DFT results

When one impact of a neutral 25 eV Ar atom on hydroxylated m-HfO2(-111) (2.3 terminal + 2.3 bridging OH nm⁻²) after 4.6 nm⁻² OH → F exchanges (θi = 0°, b = 1.81 Å from O at −0.2 Å and 0.91 Å from O at −1.0 Å relative to the top, T_slab = 0 K, depth positive below the host's top atom and negative above) is calculated with r2SCAN molecular dynamics (remark: one trajectory, not a mean), the shortest projectile–atom distance in the 45.9 fs snapshot is 2.13 Å, the shortest projectile–atom distance in the 87.1 fs snapshot is 2.38 Å, the shortest projectile–atom distance in the 120 fs snapshot is 3.11 Å, the shortest projectile–atom distance in the 135 fs snapshot is 3.26 Å and the shortest projectile–atom distance in the 165 fs snapshot is 3.36 Å.

When an N atom (bonded to 2 C and Ti, and to Mo of the surface; one of 2 alike) of intact adsorbed Ti(NMe2)4 on half-monolayer (2×1) phase of O in triply coordinated sites on Mo(110) (adsorbed at an areal density of 0.89/nm²) is calculated with r2SCAN+rVV10 (remark: at best metastable, as a reacted form is lower), the r(N-C) is 1.47 Å, the r(N-Ti) is 2.25 Å, the N–Mo(surf) bond length is 2.35 Å and the height h above the top non-H atom of the adsorbate-free slab is 1.3 Å.

We ran ωB97M-V//ωB97X-D3(BJ) on the gas-phase dissociative ionization e⁻ + VH(vinyl)3 → VH(vinyl)2 + C2H3⁺ + 2 e⁻ (remark: not checked against measurements; unsure, as CCSD(T) disagrees) and found that its thermochemical threshold at 0 K is 10.49 eV.

When 2 Al_Mg + 2 N_O in 16-formula-unit rock-salt MgO (lowest arrangement found, stress-free, space group Fmmm, pseudocubic axes a ≤ b ≤ c, single domain at 0 K and fixed strain) is calculated with DFT-LDA (remark: not checked against measurements; r2SCAN+rVV10 misses the rise in permittivity seen in real (Be,Mg)O films), the c-axis large-signal dielectric constant κ for a ±1 MV/cm field swing is 11.9, the Pc(Ec = 1 MV/cm) − Pc(0) for a field along c is 0.96 μC cm⁻² and the c-axis energy storage density (ESD) at 1 MV/cm is 0.48 J/cm³.

When a H interstitial defect adjacent to S replacing As in CuAu-I ordered In0.5Ga0.5As (In and Ga in alternate (001) planes (the real alloy is mostly random), charge 0, atom: As with 2 Ga at 2.45 to 2.46 Å and 2 In at 2.61 to 2.64 Å, 3.0 Å from the defect) is calculated with HSE06 ΔSCF on r2SCAN geometries (remark: such values missed their lab check; one k-point can split like atoms by about 0.3 eV), the As 3d core-level shift relative to the perfect crystal is -0.14 eV.

We ran r²SCAN on interstitial Rh diffusion in TaN (tantalum mononitride) (space group P-6m2) and found that its net atomic charge of Rh from Bader analysis, lowest-energy state is -0.71 e, its Rh magnetic moment in the lowest-energy configuration is 0 Bohr magnetons, its relaxation volume Ω_rel of the lowest-energy state is 22.8 Å^3, its minimum Rh-N distance in the ground state is 1.93 Å and its minimum Rh-Ta distance in the ground state is 2.32 Å.

We ran r²SCAN on an O atom (of a hydroxyl; neighbours Ga at 1.88 Å (which has 4 O), Ga at 1.89 Å (5 O); H at 1.043 Å; 1.04 Å from the defect) at interstitial H (charge +1; as a hydroxyl; nearest metals Ga at 2.3 Å, Ga at 2.6 Å, Ga at 2.8 Å, Ga at 2.8 Å and Ga at 2.8 Å) in amorphous In-Ga oxide (In:Ga = 1:5) (remark: not checked against measurements; a learned potential made the glass; without the cell's charged background, about 0.2 eV higher per unit of positive charge; with the core hole its sign may differ) and found that its initial-state ΔBE(O 1s) vs. the O mean in the defect-free film is 1.05 eV and its initial-state chemical shift of the O 1s XPS binding energy from the same atom's defect-free value is 1.45 eV.

We ran r2SCAN with a full core hole on an O atom (neighbours In at 2.11 Å (which has 5 O), In at 2.15 Å (6 O), In at 2.22 Å (6 O), In at 2.40 Å (6 O)) in amorphous indium gallium zinc oxide with an atomic ratio of In:Ga:Zn = 3:2:1 (undefected host, quenched structure no. 7, broadening width 1 eV, energies corrected to reproduce the experimental peak in ZnO) (remark: not checked against measurements; a learned potential made the glass) and found that its O K-edge XANES peak height (absolute cross section, peak 1 of 3) is 1.07 Mb, its O K-edge XANES peak height (absolute cross section, 2nd of 3 peaks) is 0.86 Mb and its O K-edge XANES peak cross-section (peak 3 of 3) is 0.39 Mb.

When the reaction AlH3(N(CH3)3)* → AlH2(N(CH3)3)* + H* on Al-terminated θ-CuAl2(001) precovered with 2.2 hfac per nm² (1.83 nm² cell, hfac: hexafluoroacetylacetonate) is calculated with RPBE//rev-vdW-DF2 (remark: the layer has a lower arrangement that the search missed; counts from the reactant's rearranged layer; the top may be too high, as its layer is in a higher form than the reactant's; the search may have missed a lower arrangement of the layer; the clean surface's cell may differ in width), the transition-state destabilisation relative to the clean surface, both energies referenced to the gas (positive = less stable) is 0.44 eV.

We ran HSE06 on r2SCAN geometries on an In atom (bonded to 6 O; 3.79 Å from the defect) at an O vacancy holding two H (charge 0; as two H on metals; the missing O was bonded to 1 In and 2 Ga; nearest metals Ga at 1.9 Å, Ga at 2.0 Å, In at 2.5 Å, In at 3.1 Å and In at 3.3 Å) in amorphous InGaO_x (In/Ga = 2/1) (remark: such values missed their lab check, which had only other elements; a learned potential made the glass) and found that its C_Q (e²qQ/h) of ¹¹⁵In is -242 MHz.

We ran r2SCAN ΔSCF on HSE06 geometries on an O atom (bonded to 1 H at 0.98 Å, 2 In at 2.11 to 2.26 Å and 1 Zn at 2.18 Å; bonded to the added H; 6.2 Å into the amorphous In3GaZn2O8 from the interface) at an O vacancy with added 2 H (charge +4; 6.8 Å into the amorphous In3GaZn2O8 from the interface) in a stack of a-Al2O3-coated a-In3GaZn2O8 (remark: atoms' shifts narrowly missed their lab check; one small model of the interface; includes a wider rearrangement of the stack; an unsure alignment; the passivant doesn't stay bonded at the defect; the defect has rebonded away from its first site) and found that its ΔEB(O 1s) relative to the same atom in the defect-free system is 2.54 eV.

We ran RPBE//rev-vdW-DF2 on the elementary step CCCHCCC* → CCHCC* + C2* over the Al/Ir termination of IrAl(110) after deposition of 15.6 Al atoms per nm² (cell cross-section 1.02 nm^2) (remark: the barrier may be too high, as the path starts above the reactants' lowest state) and found that its transition-state destabilisation relative to the clean surface, both energies referenced to the gas (positive = less stable) is 0.59 eV.

When an extra Sc atom in amorphous Si2N2O (charge +3, Fermi level at mid-gap, mean over cells' lowest sites) is calculated with HSE06 on r2SCAN geometries (remark: not checked against measurements; a learned potential made the glass; the guest binds to a flaw of the glass in some cells), the formation energy with μ_Sc set to the energy of an isolated Sc atom is -3.39 eV.

We ran optB88-vdW//rev-vdW-DF2 on the reaction CH3OH* → CH3O* + H* on Ru(0001) precovered with 1.9 (MeCp) per nm² (1.59 nm² cell) (remark: the same calculation in rev-vdW-DF2 missed its lab check on clean surfaces' barriers; any barrier to entering the layer is left out) and found that its transition-state level on the energy profile, with the gas-phase reactant as zero is -0.02 eV.

We ran LAK on r2SCAN geometries on an O atom (bonded to 2 Ga and 1 Zn; 2.84 Å from the defect) at an O vacancy (charge 0; the missing O was bonded to 2 Ga and 1 Zn; nearest metals Ga at 1.5 Å, Ga at 1.6 Å, Zn at 2.3 Å, Zn at 3.3 Å and Ga at 3.6 Å) in amorphous GaZnO_x (Ga/Zn = 1/1) (remark: such values missed their lab check; a learned potential made the glass) and found that its ¹⁷O C_Q is 3.74 MHz.

When wurtzite ZnO with 25% Mn on the cation sublattice (fully relaxed, single Zn36Mn12O48 SQS, single domain) is calculated with HSE (remark: the same calculation in r2SCAN+rVV10 missed its lab check; an electronic state is unsure), the 33 component of the piezoelectric strain tensor d is 12.2 pm/V, the 31 component of the piezoelectric strain tensor d is -5.9 pm/V, the 15 component of the piezoelectric strain tensor d is -11.0 pm/V and the effective piezoelectric coefficient d33,f of a clamped film along c is 6.03 pm/V.

When the reactant complex of the gas-phase ligand exchange Rh(hfac)(CO)2 + BH3 → RhH(CO)2 + BH2OC(CF3)(CHC(CF3)(O)) (singlet; hfac: hexafluoroacetylacetonate) is calculated with PBE0-D3(BJ)//ωB97X-D3(BJ) (remark: not checked against measurements), the enthalpy relative to the separated reactants at 298 K is -42.0 kJ/mol.

We ran DD-PBE0 on HSE06 geometries on Zn replacing Al adjacent to Li replacing Al in w-aluminium nitride (charge -1, spin 1, about Cs symmetry, nucleus: Al with 4 N at 1.86 to 1.91 Å, 4.63 Å from the atom with the most spin, mean of 4 alike) (remark: the isotropic part lacks core polarization) and found that its isotropic ²⁷Al HFCC is -14.0 MHz and its b(²⁷Al) = (A∥ − A_iso)/2 is 0.54 MHz.

When SiH3Cl_ad on the NiSi(111) facet terminated by both Ni and Si in the presence of 7.8 preadsorbed nickel atoms per nm² (cell cross-section 1.16 nm^2) is calculated with optB88-vdW//rev-vdW-DF2 (remark: the same calculation in rev-vdW-DF2 missed its lab check on clean surfaces; an adsorbed state may be short-lived; it may split as it lands; it binds differently on the clean surface), the adsorption energy relative to that on the clean surface (positive = destabilized) is -0.92 eV.

We ran r2SCAN with a full core hole on an O atom (neighbours Zn at 1.93 Å (which has 4 O), Zn at 1.97 Å (4 O), Zn at 1.97 Å (4 O), In at 2.20 Å (5 O); 2.74 Å from the defect) at an O vacancy (charge 0; the missing O was bonded to 2 In and 2 Zn; nearest metals Zn at 1.7 Å, In at 2.1 Å, In at 2.1 Å, Zn at 2.7 Å and Zn at 3.3 Å) in amorphous In-Zn oxide (In:Zn = 1:2) (1 eV broadening, energy scale calibrated to ZnO's measured peak) (remark: such values missed their lab check; a learned potential made the glass; it may ionize in a larger cell) and found that its oxygen K-edge photoabsorption onset (defined by σ reaching 0.25 Mb) is 531.64 eV, its O K-edge absorption centroid position in the 528–548 eV window is 538.68 eV, its energy of the 1st of 4 peaks in the oxygen K-edge X-ray absorption spectrum is 536.0 eV, its O K-edge XAS peak position (peak 2 of 4) is 537.4 eV, its hν at O K-edge XAS peak 3 of 4 is 544.2 eV and its energy of the 4th of 4 peaks in the oxygen K-edge X-ray absorption spectrum is 546.8 eV.

When 4H-SiC (P63mc) with V on 2.78% of the C sites (1.3×10²¹ cm⁻³) (periodic array of neutral dopants, site beside 4 Si (hexagonal), at the undoped r2SCAN lattice, site symmetry m, no spin-orbit coupling) is calculated with TASK on r2SCAN geometries (remark: not checked against measurements), the calculated intrinsic band gap of the host material is 2.955 eV.

We ran rev-vdW-DF2 on the reaction Rh(EtCp)(cod)* → Rh(cyclo[C(CHCH3)CHCHCHCH])(cod)* + H* on Rh(111) precovered with 5.7 NH per nm² (1.57 nm² cell, cod: 1,5-cyclooctadiene) (remark: this method missed its lab check on clean surfaces' barriers; it binds differently on the clean surface) and found that its transition-state destabilisation relative to the clean surface, both energies referenced to the gas (positive = less stable) is 1.43 eV.

When m-phase (P21/c) HfO2 containing 6.25 at.% La on a cation basis and compensating V_O on 1.56% of the O sites, with La successively filling adjacent cation planes parallel to (001) of the polar phase (Hf30La2O63 supercell, zero stress) is calculated with HSE (remark: not checked against measurements), the calculated electronic band gap (counting any defect levels) is 5.1 eV.

We ran r2SCAN+rVV10 on the polar Pca2₁ phase of HfO2 with 6.25 cat.% Nd and compensating vacancies on 1.56% of O sites (epitaxial constraint: polar phase (111), biaxial strain 0%, orientation of lowest energy for this phase, 1 SQS, Hf30Nd2O63) and found that its average Bader charge of Nd is 2.20 e, its average Bader charge of Hf is 2.73 e and its average Bader charge of O is -1.37 e.

When Pd on Cd's site in Mg3CdTe4 (space group P-43m) (an ordered alloy) is calculated with HSE, the full width at half maximum of the emission band at 300 K for electron capture at charge 0 is 0.27 eV.

When a F interstitial defect adjacent to a Si-on-C antisite defect in 4H-carborundum (space group P63mc) (4H polytype, charge 0, spin 1/2, on the hexagonal site of C, about Cs symmetry, nucleus: Si with 1 F at 1.90 Å and 4 Si at 2.18 to 2.24 Å, part of the defect and with the most spin) is calculated with DD-PBE0 on HSE06 geometries (remark: this charge is never the stable one), the local spin population from Voronoi analysis is 0.227 electrons.

When an unsupported (010) nanosheet comprising 6 cationic layers of orthorhombic Pca21-ZrO2 (Ps ∥ c, clean 2×1 surface supercell, 1 Sr_Zr and 1 V_O per 54 Å² cell, placed in the central layers) is calculated with one-shot HSE06 on r2SCAN+rVV10 orbitals and geometries (remark: not checked against measurements; includes a rearrangement of a face), the doping reaction energy (reactant: rock-salt SrO, by-product: monoclinic ZrO2) is -0.241 eV per Sr.

When a ferroelectric Pca2_1 ZrO2(001) film sandwiched between W(110) electrodes under short-circuit conditions (8 cation planes thick, bcc W strained to fit the film, abrupt single-domain model, polarization counted from cubic fluorite, with 1/2 N added for each outermost cation at its top interface, at the bottom electrode) is calculated with RPBE on r2SCAN+rVV10 geometries (remark: the same calculation in r2SCAN+rVV10 missed its lab check; includes any change in the interface's bonding), the ΔΦB for electrons (P away from electrode − P toward electrode) is -0.34 eV.

When wurtzite Al0.67Sc0.33N with Ca on 2.08% of the cation sites and Si on 2.08% of the cation sites (stress-free, one quasi-random Al30Sc16SiCaN48 cell, uniform polarization reversal through the layered hexagonal structure) is calculated with r2SCAN+rVV10, the mean anion displacement relative to the cations is 1.057 Å and the effective charge of an anion over its travel is -3.02 e.

We ran optB88-vdW//rev-vdW-DF2 on TaBr5 adsorbed on Al-terminated Al3Ta(110) precovered with 17.9 Ta per nm² (1.4 nm² cell) (remark: the same calculation in rev-vdW-DF2 missed its lab check on clean surfaces; an adsorbed state may be short-lived; it may split as it lands) and found that its Ead (negative = bound) is -7.03 eV and its adsorption energy relative to that on the clean surface (positive = destabilized) is -4.66 eV.

When an O atom (bonded to 2 In and 2 Zn; 3.35 Å from the defect) at interstitial H (charge +1; as a hydroxyl; nearest metals Zn at 2.4 Å, Zn at 2.6 Å, Ga at 2.6 Å, In at 2.8 Å and Ga at 2.8 Å) in amorphous In-Ga-Zn oxide (In:Ga:Zn = 1:1:2) is calculated with HSE06 on r2SCAN geometries (remark: such values missed their lab check; a learned potential made the glass), the ¹⁷O C_Q is 2.24 MHz.

We ran PBE0-D3(BJ) on r2SCAN+rVV10 geometries on one NO molecule in amorphous SiBCN with 8% H (modelled as Si28B24N54C8H10) (at one cell's lowest site, centred 2.62 Å from the nearest atom of the undisturbed glass, closest contact O to H 2.24 Å) (remark: not checked against measurements; the glass is a bond-switching model; the search can miss sites where the gas takes an electron or reacts; for the intact gas, which may also react with the glass; a structure isn't fully relaxed; another electronic state may be lower) and found that its gas insertion energy E_ins (w.r.t. the free gas, negative for binding) is -0.15 eV.